Within r²SCAN with semicore states, an O atom (bonded to 4 In at 2.06 to 2.40 Å) in In₂O₃ with an amorphous structure (defect-free, quenched sample 2) (remark: such values missed their lab check; a learned potential made the glass) is found to have a ¹⁷O NMR quadrupolar coupling parameter C_Q of -2.22 MHz.
the gas-phase reaction Pd(acac)2 + H2 → PdH(acac) + Hacac (acac: acetylacetonato) was studied in r²SCAN-D4//PBE0-D3(BJ) (remark: not checked against measurements), where its heat of reaction at 298 K (ΔH, negative if exothermic) equals 162.9 kJ mol⁻¹.
lanthanum- and silicon-doped Pca2_1 ZrO₂ with the two dopants on 6.25% and 3.12% of the cation sites respectively and 1.56% of the O sites vacant for charge compensation (stress-free, one quasi-random Zr29La2SiO63 cell, uniform polarization reversal with oxygen crossing the cation planes, through Pbcm) was studied in HSE06 on r²SCAN+rVV10 geometries, where its calculated bandgap energy (at the transition state) equals 5.0 eV.
bond scission in a free InCl₂(OCH₂CF₃) molecule to form InCl₂ and OCH₂CF₃ was studied in r²SCAN-D4//ωB97X-D3(BJ) (remark: not checked against measurements), where its bond dissociation energy (BDE) at 0 K equals 2.92 eV.